Calculated properties

monoclinic Co$_{2}$CrSi$_{2}$V in P2$_{1}$/m; DFT-PBEsol; formation enthalpy: -0.54 eV/atom
hexagonal NbNi$_{2}$Si in P6$_{3}$/mmc; DFT-r2SCAN; formation enthalpy: -0.54 eV/atom